## GeInSb$_{3}$Te$_{7}$ (P3m1)
rev-vdW-DF2 results
volume: 31.3 Å³ per atom

## MgCd2ZnS4 (Pm)
PET-OMat-S (machine-learned potential) results
volume: 23.9 Å³ per atom

## NbTa$_{2}$N$_{3}$ (P$\bar{6}$2m), at 4 GPa
GGA-PBE results
density of states at the Fermi level: 0.121 states/eV per atom

## ZnHg$_{2}$Cd$_{2}$Se$_{5}$ (Imm2)
SCAN results
remark: doubtful: it includes the strain energy of another functional's geometry
formation energy: -0.49 eV per atom

## L10 ZnPt (P4/mmm), -0.5% biaxial strain in the (001) plane
revPBE results
density of states within about 0.2 eV of the Fermi level: 0.227 states/eV per atom
mean Fermi velocity: 11.08 10⁵ m/s

## Pt3Ni3GeSi2 (I-4m2)
PET-OMat-S (machine-learned potential) results
remark: without LO-TO splitting
highest zone-center phonon: 404 cm⁻¹

## PdSiAs (F$\bar{4}$3m)
DFT-LDA results
volume: 17.1 Å³ per atom

## TiZr$_{2}$HfN$_{4}$ (Pmm2), +2% biaxial strain in the (001) plane, other dimensions held
r2SCAN meta-GGA results
energy relative to the unstrained cell: 17.34 meV/atom
mean in-plane stress, positive in tension: 12.00 GPa